DFT results

compound, case, functional, remark, reaction energy (each species adsorbed separately) [eV]
dissociation of adsorbed N2O into adsorbed NO and N on Ru(0001) with 1.3 preadsorbed ethylbenzene molecules per nm², "1.59 nm² cell, PhEt: ethylbenzene", optB88-vdW//rev-vdW-DF2, not checked against measurements, -2.03